Compound, Symmetry, System, Method, C_Q(¹⁷O) [MHz], Atomic spin population (Voronoi partitioning) [electrons]
monoclinic HfO2, P21/c, "N on O's site next to Nb on Hf's site, charge -1, spin 1/2, on the O site with 4 Hf at a mean 2.20 Å, about C1 symmetry, nucleus: O with 3 Hf at 2.14 to 2.21 Å and 1 Nb at 2.19 Å, 2.19 Å from the atom with the most spin", r2SCAN on HSE06 geometries, -1.44, 0.038